{"compound": "triclinic MnMoO3(SeO3)·H2O", "space_group": "P-1, no. 2", "method": "r2SCAN+U shifted to the HSE06 gap", "photon energy hν at the 1 per micron onset of direct absorption [eV]": 3.08, "computed optical absorption onset relative to E_g [eV]": 0.42, "photon energy hν at the 10 per micron onset of direct absorption [eV]": 3.81, "direct optical absorption coefficient α at λ = 589 nm [per μm]": 0.00, "ideal solar cell efficiency for a 0.5 μm thick absorber with direct absorption only [%]": 4.0}
{"compound": "triclinic Li6CuB4O10", "space_group": "P-1, no. 2", "method": "r2SCAN shifted to the HSE06 gap", "photon energy hν at the 1 per micron onset of direct absorption [eV]": 5.97, "computed optical absorption onset relative to E_g [eV]": 1.67, "photon energy hν at the 10 per micron onset of direct absorption [eV]": 6.08, "direct optical absorption coefficient α at λ = 589 nm [per μm]": 0.00, "ideal solar cell efficiency for a 0.5 μm thick absorber with direct absorption only [%]": 0.0}
{"compound": "triclinic Ca2AgZnF8", "space_group": "P-1, no. 2", "method": "r2SCAN shifted to the HSE06 gap", "photon energy hν at the 1 per micron onset of direct absorption [eV]": 3.46, "computed optical absorption onset relative to E_g [eV]": 0.41, "photon energy hν at the 10 per micron onset of direct absorption [eV]": 4.82, "direct optical absorption coefficient α at λ = 589 nm [per μm]": 0.00, "ideal solar cell efficiency for a 0.5 μm thick absorber with direct absorption only [%]": 1.1}
{"compound": "monoclinic LiPaICl4", "space_group": "C2/m, no. 12", "method": "r2SCAN+rVV10 shifted to the HSE06 gap", "photon energy hν at the 1 per micron onset of direct absorption [eV]": 3.01, "computed optical absorption onset relative to E_g [eV]": 0.00, "photon energy hν at the 10 per micron onset of direct absorption [eV]": 4.87, "direct optical absorption coefficient α at λ = 589 nm [per μm]": 0.00, "ideal solar cell efficiency for a 0.5 μm thick absorber with direct absorption only [%]": 2.0}
{"compound": "RbAgC2", "space_group": "P4/mmm", "method": "r2SCAN shifted to the HSE06 gap", "photon energy hν at the 1 per micron onset of direct absorption [eV]": 3.76, "computed optical absorption onset relative to E_g [eV]": 0.15, "photon energy hν at the 10 per micron onset of direct absorption [eV]": 3.91, "direct optical absorption coefficient α at λ = 589 nm [per μm]": 0.00, "ideal solar cell efficiency for a 0.5 μm thick absorber with direct absorption only [%]": 0.3}
{"compound": "monoclinic Cs2CeAcS4", "space_group": "P2/m, no. 10", "method": "r2SCAN+rVV10 shifted to the HSE06 gap", "photon energy hν at the 1 per micron onset of direct absorption [eV]": 3.24, "computed optical absorption onset relative to E_g [eV]": 0.18, "photon energy hν at the 10 per micron onset of direct absorption [eV]": 5.29, "direct optical absorption coefficient α at λ = 589 nm [per μm]": 0.00, "ideal solar cell efficiency for a 0.5 μm thick absorber with direct absorption only [%]": 1.7}
{"compound": "TiO(IO3)2", "space_group": "Cmc21", "method": "r2SCAN+rVV10 shifted to the HSE06 gap", "photon energy hν at the 1 per micron onset of direct absorption [eV]": 3.90, "computed optical absorption onset relative to E_g [eV]": 0.05, "photon energy hν at the 10 per micron onset of direct absorption [eV]": 4.22, "direct optical absorption coefficient α at λ = 589 nm [per μm]": 0.00, "ideal solar cell efficiency for a 0.5 μm thick absorber with direct absorption only [%]": 0.1}
{"compound": "monoclinic C12H10Br2O6", "space_group": "P2_1/c, no. 14", "method": "r2SCAN+rVV10 shifted to the HSE06 gap", "photon energy hν at the 1 per micron onset of direct absorption [eV]": 2.92, "computed optical absorption onset relative to E_g [eV]": 0.12, "photon energy hν at the 10 per micron onset of direct absorption [eV]": 3.39, "direct optical absorption coefficient α at λ = 589 nm [per μm]": 0.00, "ideal solar cell efficiency for a 0.5 μm thick absorber with direct absorption only [%]": 5.1}
{"compound": "groutite (manganese oxyhydroxide)", "method": "r2SCAN+U shifted to the HSE06 gap", "photon energy hν at the 1 per micron onset of direct absorption [eV]": 3.25, "computed optical absorption onset relative to E_g [eV]": 0.08, "photon energy hν at the 10 per micron onset of direct absorption [eV]": 3.42, "direct optical absorption coefficient α at λ = 589 nm [per μm]": 0.00, "ideal solar cell efficiency for a 0.5 μm thick absorber with direct absorption only [%]": 2.5}
{"compound": "monoclinic Ba2NpO5", "space_group": "C2/c, no. 15", "method": "r2SCAN shifted to the HSE06 gap", "photon energy hν at the 1 per micron onset of direct absorption [eV]": 5.11, "computed optical absorption onset relative to E_g [eV]": 1.05, "photon energy hν at the 10 per micron onset of direct absorption [eV]": 5.32, "direct optical absorption coefficient α at λ = 589 nm [per μm]": 0.00, "ideal solar cell efficiency for a 0.5 μm thick absorber with direct absorption only [%]": 0.0}
{"compound": "monoclinic KLiMg2Br6", "space_group": "C2/c, no. 15", "method": "r2SCAN+rVV10 shifted to the HSE06 gap", "photon energy hν at the 1 per micron onset of direct absorption [eV]": 5.38, "computed optical absorption onset relative to E_g [eV]": 0.10, "photon energy hν at the 10 per micron onset of direct absorption [eV]": 6.39, "direct optical absorption coefficient α at λ = 589 nm [per μm]": 0.00, "ideal solar cell efficiency for a 0.5 μm thick absorber with direct absorption only [%]": 0.0}
{"compound": "triclinic C24H20Br2N2O4", "space_group": "P-1, no. 2", "method": "r2SCAN+rVV10 shifted to the HSE06 gap", "photon energy hν at the 1 per micron onset of direct absorption [eV]": 5.08, "computed optical absorption onset relative to E_g [eV]": 0.12, "photon energy hν at the 10 per micron onset of direct absorption [eV]": 5.16, "direct optical absorption coefficient α at λ = 589 nm [per μm]": 0.00, "ideal solar cell efficiency for a 0.5 μm thick absorber with direct absorption only [%]": 0.0}